First-principles data

LiHAlPO5 (P-1), Pb at the Al position (site 1 of 2), 1/4 substitution; optB86b-vdW; total magnetization of the cell 0.980 Bohr magnetons; highest spin moment of any atom 0.292 Bohr magnetons
Hf5Ti2C3N4 (R3m); HSE06; density of states within about 0.4 eV of the Fermi energy 0.216 states/eV per atom
Si2Se, Bi at the Se position in a sheet, 1/16 substitution; r2SCAN+rVV10; ΔE_sub 1.45 eV
Ba3SnN (P63/mmc); r2SCAN; unit-cell edge length a 7.703 angstrom; c-axis length 6.713 angstrom
Sc3Ir2Ga3 (P31m), La at the Sc position, 1/9 substitution; OFR2 (remark: doubtful: it includes the strain energy of another functional's geometry); ΔE_sub 0.14 eV
Pd4Ge (Cmmm); r2SCAN; unit-cell edge length a 4.021 angstrom; unit cell dimension b 9.996 angstrom; c-axis length 3.930 angstrom; theoretical density 10.48 g/cm^3; ⟨dNN⟩ 2.478 angstrom; closest atom–atom distance 2.468 angstrom
SrPt4Ge12 (Im-3), Al substituting for Ge, 1 in 24; r2SCAN; unit-cell edge length a 8.689 angstrom; average of the 4 shortest interatomic distances from the doping site 2.600 angstrom; relative change in volume per atom 0.199 %
CdS (R3m), neutral interstitial H atom, 24-site supercell, μ_S at the S-rich limit; MACE-MPA-0 (machine-learned potential); energy of formation 1.01 eV
KTlCl4 (I41/a), (101) surface plane, d_slab = 12.6 Å; PBEsol; specific surface energy 0.11 J/m^2
Sc2Se3 (P-3m1); r2SCAN+D3(BJ); directionally averaged hole effective mass (harmonic mean) 0.689 m_0
Ti2Pt3Pd3 (P63/mmc), neutral Pt-site vacancy, 48-atom supercell, referenced to the pure elements; LDA (remark: doubtful: it includes the strain energy of another functional's geometry); energy of formation 3.16 eV
Cs2TcBr4I2 (I4/mmm), (100) surface, 15.5 Å film; rev-vdW-DF2; density of states within about 0.2 eV of the Fermi energy 1.504 states/eV per atom